Computed values

CH3O* on Al/Ru-terminated RuAl(110); r2SCAN+rVV10//rev-vdW-DF2 (remark: the same calculation in rev-vdW-DF2 missed its lab check; the slab's lower magnetic state isn't used); formation energy (against CH4(g), H2O(g) and H2(g)): 0.21 eV
gas-phase dissociation Ni(CO)2(CNMe) → Ni(CO)(CNMe) + CO, CNMe: methyl isocyanide; CCSD(T)//ωB97X-D3(BJ) (remark: not checked against measurements; some of this molecule's thresholds have a large triples correction); bond dissociation energy at 0 K: 1.36 eV